Simulation summary

With r2SCAN+U, we obtain for NaTi2O4 in Pnma, No. 62 an electric field gradient V_zz at Na of -0.44 ×10²¹ V/m², a η of the EFG at Na of 0.38, an absolute value of eQV_zz/h at the sodium nucleus of 1.10 MHz and a highest pure quadrupole resonance frequency of sodium of 0.563 MHz.

With r²SCAN, we obtain for BaMgAlGe2 in I-4m2, No. 119 an electric field gradient V_zz at Ba of 4.73 ×10²¹ V/m², a η of the EFG at Ba of 0.00, an absolute value of eQV_zz/h at the barium nucleus of 27.0 MHz, a highest pure quadrupole resonance frequency of barium of 13.5 MHz, an electric field gradient V_zz at Mg of -0.07 ×10²¹ V/m² and a η of the EFG at Mg of 0.00.

Calculations on Ba2TiS4 in P21/c, No. 14 with r2SCAN+rVV10 yield an electric field gradient V_zz at Ti of -1.41 ×10²¹ V/m², a η of the EFG at Ti of 0.66, an absolute value of eQV_zz/h at the titanium nucleus of 8.42 MHz and a highest pure quadrupole resonance frequency of titanium of 1.72 MHz.

Calculations on Ba3In2Si2 in Immm, No. 71 with r²SCAN yield an electric field gradient V_zz at In of 3.49 ×10²¹ V/m², a η of the EFG at In of 0.31, an absolute value of eQV_zz/h at the indium nucleus of 65.1 MHz, a highest pure quadrupole resonance frequency of indium of 10.8 MHz, an electric field gradient V_zz at Si of -1.75 ×10²¹ V/m² and a η of the EFG at Si of 0.88.

With r²SCAN, we obtain for MgZrCu2 in P63/mmc, No. 194 an electric field gradient V_zz at Mg of 2.51 ×10²¹ V/m², a η of the EFG at Mg of 0.00, an absolute value of eQV_zz/h at the magnesium nucleus of 12.1 MHz, a highest pure quadrupole resonance frequency of magnesium of 3.62 MHz, an electric field gradient V_zz at Zr of -4.12 ×10²¹ V/m² and a η of the EFG at Zr of 0.00.

With r2SCAN+rVV10, we obtain for C9H6FNO3S in P-1, No. 2 an electric field gradient V_zz at N of 12.1 ×10²¹ V/m², a η of the EFG at N of 0.73, an absolute value of eQV_zz/h at the nitrogen nucleus of 6.00 MHz, a highest pure quadrupole resonance frequency of nitrogen of 5.59 MHz, an electric field gradient V_zz at S of 10.4 ×10²¹ V/m² and a η of the EFG at S of 0.31.

With r²SCAN, we obtain for Ca8IrSn2 in C2/m, No. 12 an electric field gradient V_zz at Sn of -6.81 ×10²¹ V/m² and a η of the EFG at Sn of 0.91.

With r2SCAN+rVV10, we obtain for Ag3HBr4 in P21 an electric field gradient V_zz at H of 1.22 ×10²¹ V/m², a η of the EFG at H of 0.06, an absolute value of eQV_zz/h at the hydrogen nucleus of 0.084 MHz and a highest pure quadrupole resonance frequency of hydrogen of 0.065 MHz.

With r2SCAN+rVV10, we obtain for K2ReBr2Cl4 in C2/m, No. 12 an electric field gradient V_zz at Cl of 13.8 ×10²¹ V/m², a η of the EFG at Cl of 0.01, an absolute value of eQV_zz/h at the chlorine nucleus of 27.3 MHz and a highest pure quadrupole resonance frequency of chlorine of 13.7 MHz.

Calculations on V6C2N in P-31m, No. 162 with r²SCAN yield an electric field gradient V_zz at V of 3.94 ×10²¹ V/m², a η of the EFG at V of 0.81, an absolute value of eQV_zz/h at the vanadium nucleus of 4.96 MHz, a highest pure quadrupole resonance frequency of vanadium of 0.988 MHz, an electric field gradient V_zz at C of 0.07 ×10²¹ V/m² and a η of the EFG at C of 0.00.

With r²SCAN, we obtain for TiCr in P63/mmc, No. 194 an electric field gradient V_zz at Cr of 1.86 ×10²¹ V/m², a η of the EFG at Cr of 0.48, an absolute value of eQV_zz/h at the chromium nucleus of 6.73 MHz and a highest pure quadrupole resonance frequency of chromium of 3.49 MHz.

Calculations on SmHoNCl3 in C2/m with r2SCAN+rVV10 yield an electric field gradient V_zz at N of 1.77 ×10²¹ V/m², a η of the EFG at N of 0.23, an absolute value of eQV_zz/h at the nitrogen nucleus of 0.875 MHz and a highest pure quadrupole resonance frequency of nitrogen of 0.706 MHz.

Calculations on Mg5Rh6Ge in Immm, No. 71 with r²SCAN yield an electric field gradient V_zz at Ge of 1.46 ×10²¹ V/m², a η of the EFG at Ge of 0.95, an absolute value of eQV_zz/h at the germanium nucleus of 6.90 MHz and a highest pure quadrupole resonance frequency of germanium of 1.06 MHz.

Calculations on Sr5Pd in Pmma, No. 51 with r²SCAN yield an electric field gradient V_zz at Pd of 3.52 ×10²¹ V/m², a η of the EFG at Pd of 0.13, an absolute value of eQV_zz/h at the palladium nucleus of 56.2 MHz and a highest pure quadrupole resonance frequency of palladium of 16.8 MHz.

With r²SCAN, we obtain for Ba6PdAgAu2 in R3, No. 146 an electric field gradient V_zz at Pd of -0.46 ×10²¹ V/m², a η of the EFG at Pd of 0.00, an absolute value of eQV_zz/h at the palladium nucleus of 7.42 MHz, a highest pure quadrupole resonance frequency of palladium of 2.23 MHz, an electric field gradient V_zz at Ag of -0.56 ×10²¹ V/m² and a η of the EFG at Ag of 0.00.

With r²SCAN, we obtain for Rh2GeAs in P21/m, No. 11 an electric field gradient V_zz at Ge of -7.16 ×10²¹ V/m², a η of the EFG at Ge of 0.73, an absolute value of eQV_zz/h at the germanium nucleus of 33.9 MHz, a highest pure quadrupole resonance frequency of germanium of 5.41 MHz, an electric field gradient V_zz at As of 10.4 ×10²¹ V/m² and a η of the EFG at As of 0.93.